1. In2O3 in the amorphous state, In atom (neighbours O at 2.09, 2.11, 2.21, 2.23, 2.30 and 2.42 Å; nearest metal In at 3.06 Å; 4.39 Å from the defect) at an O vacancy holding one H (charge 0; as H on metal; the missing O was bonded to 4 In; nearest metals In at 2.4 Å, In at 2.5 Å, In at 2.5 Å, In at 2.5 Å and In at 2.6 Å): LAK on r²SCAN geometries (remark: a learned potential made the glass; it may ionize in a larger cell; this form is never the stable one in HSE06) s-projected atomic spin population (PAW sphere) 0.003 electrons, p-orbital spin population in the atom's PAW sphere 0.002 electrons, d contribution to the atomic spin moment inside the PAW sphere 0.001 electrons
2. excess Ga atom in non-crystalline Zn2SiO4, q = +3, ensemble mean over amorphous models, lowest-energy site in each: DFT-r2SCAN (remark: this method missed its lab check; a learned potential made the glass) nearest-neighbor distance of Ga 1.81 angstrom
3. gaseous ScCl2(NHtBu), name: (tert-butylamido)dichloroscandium: B2GP-PLYP-D3(BJ)//ωB97X-D3(BJ) (remark: not checked against measurements) vertical ionization potential 9.17 eV, AIE (cation rearranges) 8.26 eV, VEA 0.82 eV, EA_adiab 1.04 eV, vertical detachment energy of the anion 1.24 eV
4. intermediate in the aqueous cleavage of the Si-O bond of Si(OSiH3)3-OSiH3 (a cluster model of SiO2) by OH⁻ with N(CH3)4⁺, 3 further explicit waters, etchant at 1 mol/L, its parts already together, associative path; at this point: adduct: B3LYP-D4/C-PCM Si–O distance to the leaving group 1.777 angstrom
5. conversion of adsorbed Mo((CH3)3CN)2(N(CH3)2)2 into Mo(CH3C(CH2)(CH3)N)((CH3)3CN)(N(CH3)2)2 and an H atom, both adsorbed, on molybdenum (321) precovered by 5.4 Si atoms per square nanometre, slab area 1.67 × 10⁻¹⁴ cm² per cell: harmonic transition-state theory on rev-vdW-DF2 (remark: this method missed its lab check on clean surfaces' barriers; may be too fast, as any rise to the separated fragments isn't counted) log10 of the forward rate coefficient in s⁻¹ at 200 °C 9.1, log10 of the forward rate coefficient in s⁻¹ at 300 °C 10.1, log10 of the forward rate coefficient in s⁻¹ at 400 °C 10.8, log10 of the reactive sticking coefficient at 300 °C 0.0
6. solid Cr(C9H10S)(CO)3 (C9H10S has SMILES CC1SCc2ccccc21), molecular crystal structure, sp. gr. P21, primitive cell containing 2 f.u.: rev-vdW-DF2 average Cr–C bond length 2.089 angstrom, smallest intermolecular O–H separation 2.31 angstrom, smallest intermolecular C–H separation 2.74 angstrom, smallest intermolecular O–C separation 3.04 angstrom, smallest intermolecular Cr–C separation 4.14 angstrom
7. ClF3 adsorbed on bare wurtzite ZnO(10-10), coverage 0.75 per nm², intact: r²SCAN+rVV10 (remark: at best metastable, as a reacted form is lower in r2SCAN+rVV10) net Bader charge of the adsorbate -0.43 e, vacuum level shift upon adsorption 0.65 eV
8. alpha-aluminium oxide [R-3c], C_Al–Ga_Al center, charge +3, spin 1, about C1 symmetry, nucleus: Al with 6 O at 1.82 to 1.99 Å, 1.88 Å from the atom with the most spin: DD-PBE0 on HSE06 geometries (remark: the isotropic part lacks core polarization) isotropic hyperfine parameter a for ²⁷Al -13.1 MHz, ²⁷Al dipolar hyperfine coupling b (A_∥ = a_iso + 2b) 0.66 MHz
9. wurtzite Al0.67Sc0.33N(0001) capacitor with short-circuited Mo(110) electrodes, 8 cation planes thick, ordered alloy with zigzag chains of the rarer cation, bcc Mo strained to fit the film, single domain, with 1/3 F added for each outermost cation at its top interface, polarized away from the top interface: TASK on r²SCAN+rVV10 geometries (remark: not checked against measurements; an interface reacted) normal component of the electric field within the film (negative if directed against the polarisation) 1.8 MV/cm
10. reaction SiH3N(CH3)2* → SiH2N(CH3)2* + H* on Si-terminated C54-TiSi2(111) precovered with 3.9 (Cp) per nm², slab area 1.82 × 10⁻¹⁴ cm² per cell: harmonic transition-state theory on r²SCAN+rVV10//rev-vdW-DF2 (remark: the same calculation in rev-vdW-DF2 missed its lab check on clean surfaces' barriers; the layer has a lower arrangement that the search missed; getting through the layer probably has a higher barrier; may be too fast, as any rise to the separated fragments isn't counted) log10 of the reactive sticking coefficient at 300 °C, neglecting site blocking by the layer -7.1
11. aqueous Ge(SiH3)(OH)2-SiH3 + OH⁻ reaction (Ge–Si cleavage, SiGe cluster model), 1 further explicit water, etchant at 1 mol/L, associative path: LC-ωPBE-D3(BJ)/SMD//B3LYP-D4 (remark: this method missed its lab check; with so few waters the separated reactants lie too high, so the etchant seems too reactive) Gibbs free energy of association of the separated reactants into the reactant complex at 25 °C -8.3 kJ/mol, Gibbs free energy of the first transition state (Ge-O bond formation and H transfer) relative to the separated reactants at 25 °C 14.7 kJ/mol, G_rel of the 1st intermediate (adduct, T = 25 °C, referenced to separated reactants) 9.0 kJ/mol, free energy of the second transition state (Ge–Si bond breaking) relative to the isolated reactants at 25 °C 64.1 kJ/mol, ΔG of the second intermediate vs. separated reactants (bond broken, new group bound to the center, 25 °C) 53.9 kJ/mol, Gibbs free energy of TS3 (H transfer) relative to the separated reactants at 25 °C 60.4 kJ/mol
12. adsorbate-free Cu(110), band of the skeletal bend at N bonded to two C and two Cu (mixed with the symmetric Cu-N stretch of N bonded to two C and two Cu; rock of CH3 bonded to N; one mode per cell) at the reacting site after the step SiMe3(NMe2) → SiMe3* + NMe2*, computational cell 1.1 nm² in area: DFT-PBEsol (remark: not checked against measurements; the product may have lower forms) absolute IR intensity A per cell (E-field perpendicular to the surface) 0.4 km/mol
13. initially bare CoSi2(111), ending in a Si-Co-Si trilayer, after adsorbing 3.6 O per nm², removal of one surface atom as SiO(g), 1.10 nm² cell: rev-vdW-DF2//r²SCAN+rVV10 (remark: not checked against measurements; a rebuilt layer, which a real surface needn't reach; an upper bound) removal energy at the easiest site found, with any ligands taken from the surface 4.18 eV
14. adsorbate-free Ta(110), Cl atom (bonded to Mo, and to 3 Ta of the surface; one of 4 alike) of intact adsorbed MoCl5, adsorbate coverage of 0.81 per nm²: r²SCAN+rVV10 (remark: at best metastable, as a reacted form is lower) r(Cl-Mo) 2.57 angstrom, shortest Cl(adsorbate)–Ta(surface) bond length 2.59 angstrom, longest Cl–Ta bond length to the surface 2.73 angstrom, height above the topmost non-hydrogen atom of the adsorbate-free surface 2.0 angstrom
15. partially F-terminated AlN(0001) (three F to every four top Al atoms), C atom (in C2H6In; bonded to 3 H and In) of reacted InMe3 (split into C2H6In (on Al and F) and CH3 (on Al)), adsorbate coverage of 1.00 per nm²: HSE06 ΔSCF on r²SCAN+rVV10 geometries (remark: its lab check passed, but had no case like this; the slab has an unscreened polarization field; the slab's own field lowers the top's lines by roughly 0.55 eV against the substrate's; other products may be lower) E_B(C 1s) (adsorbate-free surface E_vac = 0, calibrated to one experimental line) 290.18 eV
16. polar orthorhombic (Pca21) Hf0.5Zr0.5O2 with Sn on 6.25% of the cation sites, 0% biaxially strained (001) film, disorder represented by a single Hf15Zr15Sn2O64 SQS, concerted polarization flip along the tetragonal pathway: HSE06 on r²SCAN+rVV10 geometries (remark: not checked against measurements) ΔE_sw (switching barrier) 55.7 meV per formula unit
17. abstraction reaction VOCl3 + SiCl3 → VOCl2 + SiCl4 in the gas phase: collision theory for hard spheres 5 Å across (remark: not checked against measurements; no saddle was found, and the real rate may be far lower) upper bound on log10 k_HPL at 100 °C (k in cm³/molecule/s) -9.6, upper bound on log10 k_HPL at 200 °C (k in cm³/molecule/s) -9.5, upper bound on log10 k_HPL at 300 °C (k in cm³/molecule/s) -9.5, upper bound on log10 k_HPL at 400 °C (k in cm³/molecule/s) -9.5
18. α-gallium(III) nitride, B_Ga–Be_i center, charge +2, Cs symmetry, local vibrational mode: the 3rd highest of 13: DFT-r2SCAN fractional contribution of the defect's boron atom to the kinetic energy of the mode 0.50, fraction of the mode's kinetic energy on one N atom 1.56 Å from the defect B atom 0.09, fraction of the mode's kinetic energy on one N atom 1.55 Å from the defect B atom 0.08, fraction of the mode's kinetic energy on one N atom 1.46 Å from the defect B atom 0.07, fractional contribution of the defect's beryllium atom to the kinetic energy of the mode 0.07, angle between the c axis and the displacement of the defect B atom 89 degrees
19. gaseous PH2(tBu), name: (tert-butyl)phosphine: binary-encounter-Bethe (BEB) theory on G0W0 levels//ωB97X-D3(BJ) (remark: not checked against measurements) total electron-impact ionization cross section Q_ion(10 eV) 0.119 Å², total electron-impact ionization cross section Q_ion(12 eV) 0.615 Å², total electron-impact ionization cross section Q_ion(15 eV) 2.36 Å², total electron-impact ionization cross section Q_ion(20 eV) 6.23 Å², total electron-impact ionization cross section Q_ion(30 eV) 11.7 Å², total electron-impact ionization cross section Q_ion(50 eV) 15.8 Å²
20. decomposition of IrCl(CO)3* to Ir(CO)3* + Cl* over Al/Ir-terminated IrAl(110) in the presence of coadsorbed C2H5 (3.9 nm⁻²), slab area 1.02 × 10⁻¹⁴ cm² per cell: RPBE//rev-vdW-DF2 (remark: the saddle has no imaginary mode on a rigid slab) intrinsic activation energy of the surface step, from the adsorbed reactant 0.22 eV
21. amorphous mixed oxide of indium, gallium and zinc in the atomic proportions 1:4:1, Ga atom (neighbours O at 1.93, 1.98, 2.00, 2.08 and 2.18 Å; H at 1.63 Å; nearest metal In at 3.12 Å; 1.63 Å from the defect) at interstitial H (charge -1; as H on metal; nearest metals Ga at 1.6 Å, Ga at 1.6 Å, Ga at 2.5 Å, Ga at 3.1 Å and Ga at 3.3 Å): DFT-r2SCAN (remark: such values missed their lab check; a learned potential made the glass; usually not the lowest form at this charge; includes a lasting rearrangement of the glass) C_Q(⁷¹Ga) -17.6 MHz, quadrupolar asymmetry parameter η_Q 0.62
22. adsorbate-free Pd(111), surface Pd atom (bonded to 9 Pd, and to Mo of the adsorbate; 0.1 Å below the adsorbate-free surface's top heavy atom; one of 2 alike) beside the adsorbed product of the step MoCl5 → MoCl4* + Cl*, adsorbate coverage of 0.95 per nm²: r²SCAN ΔSCF on r²SCAN+rVV10 geometries (remark: its lab check passed, but had no case like this; may be in another magnetic state; the product may have lower forms) initial-state component of the Pd 3d5/2 binding energy shift with respect to the substrate line 0.41 eV
23. pristine monoclinic ZrO2(-111), C atom (bonded to 3 H and C; one of 2 alike) of intact adsorbed acetylacetone (enol), adsorbate coverage of 0.75 per nm²: HSE06 ΔSCF on r²SCAN+rVV10 geometries (remark: not checked against measurements; at best metastable, as a reacted form is lower) core-level shift of C 1s with respect to the C bonded to 3 H and C in gaseous acetylacetone, averaged over 2 such atoms -1.24 eV
24. amorphous Si2N2O with 1.7 NH2, 3.4 OH and 3.4 NH per nm², etch step (*NH)2(*O)SiF + HF(g) → (*NH)(*O)SiF2 + *NH2 (HF breaking the Si-N back bond, with a neighbouring group of the surface as the proton's relay), at a site where one Si atom starts bonded to F at 1.59, O at 1.64, N at 1.69, N at 1.71 Å, 1.18 nm² cell: transition-state theory on rev-vdW-DF2//r²SCAN+rVV10 (remark: r2SCAN+rVV10 missed its lab check on barriers; its edge-sharing tetrahedra may be unusually reactive; one patch of a glass that a learned potential made; one site of one small amorphous model; the surface is metastable, as it has a lower form) log10 of the reaction rate per free site (s⁻¹) from the gas at 1 Torr and 250 °C -2.4, log10 of the reaction rate per free site (s⁻¹) from the gas at 1 Torr and 600 °C -0.7, log10 of the unimolecular rate constant in s⁻¹ at 25 °C, adsorbed state to transition state -10.3, log10 of the unimolecular rate constant in s⁻¹ at 250 °C, adsorbed state to transition state -0.6, log10 of the unimolecular rate constant in s⁻¹ at 600 °C, adsorbed state to transition state 4.6